monoclinic ordered Sn0.125Ge0.75Si0.125 in Cm, neutral silicon vacancy, 32-atom cell, from the pure elements by r2SCAN+rVV10 => E_f 1.65 eV
Ag8Cu in P-31m, neutral Ag vacancy (next to 9 Ag and 3 Cu), 27-atom cell, Cu-rich by PET-OMAD-S (machine-learned potential) => E_f 1.11 eV
hexagonal magnesium silicide (10-10) in P-62m, 18.2 Å film by DFT (PBEsol) => density of states N(E) averaged over approximately EF ± 0.2 eV 0.252 states/eV per atom
cubic Sr-Tl compound SrTl3 (111) in Pm-3m, 16.9 Å film by optB88-vdW (remark: doubtful: the cells may differ in a second way, such as a distortion that only some of them made, so their differences needn't come from the stated change) => work function 3.44 eV
cubic triiron aluminide in Fm-3m, substitutional platinum on the iron site (next to 4 Al and 4 Fe), 4.17% Pt by r2SCAN meta-GGA => cell length a 5.806 angstrom, average of the 8 shortest interatomic distances from the doping site 2.560 angstrom, relative change in volume per atom 1.226 %
WCo5Pt6 in Cmmm, (010) surface, 5.7 Å film by DFT (PBEsol) => surface energy σ 2.57 J/m2
orthorhombic titanium iron silicide (TiFeSi) in Pnma, (010)-oriented surface, 5.8 Å film by PBEsol+DMFT => largest persistent d-electron local moment in the paramagnet 0.691 μB, largest instantaneous d-electron local moment 1.867 μB, QP mass enhancement 1.556
Ti2Nb4CN5 in P1, neutral Ti vacancy (next to 6 N), 36-atom cell, from the pure elements by r2SCAN+D3(BJ) => E_f 2.39 eV